{"formula": "PoBiBr", "sg": "#156", "case": "+2% uniaxial strain parallel to [11-20]", "xc": "r2SCAN+rVV10", "mean electron effective mass [electron masses]": 0.13}
{"formula": "SrSiOSe2", "sg": "P212121", "xc": "hybrid DFT (HSE06)", "calculated smallest direct gap [eV]": 4.379, "shear modulus (Hill average) [GPa]": 20.47, "Young's modulus (Hill average) [GPa]": 47.54, "Poisson's ratio (Hill average)": 0.161, "longitudinal speed of sound in a polycrystal [km/s]": 3.568, "transverse speed of sound in a polycrystal [km/s]": 2.267}